Computed values

Q: What does r²SCAN, against HSE06's band edges give for Na vacancy in NaAlHfO4 (space group Pnma)?
A: The acceptor level above the VBM is 1.45 eV and the energy separation between the deepest defect level and the nearest band edge is 1.45 eV.

Task: estimate the r²SCAN+rVV10, against HSE06's band edges result for an As atom occupying a Se lattice site in CaGeOSe2 (space group P212121).
Answer: acceptor level above the VBM 1.57 eV, energy separation between the deepest defect level and the nearest band edge 1.57 eV, peak position of the acceptor luminescence band 1.38 eV and classical energy barrier to non-radiative capture at the defect 1.09 eV

Task: estimate the r²SCAN, against HSE06's band edges result for a Ge atom occupying an As lattice site in AlCsAs2Se5 (space group P1).
Answer: acceptor level above the VBM 1.31 eV and energy separation between the deepest defect level and the nearest band edge 1.23 eV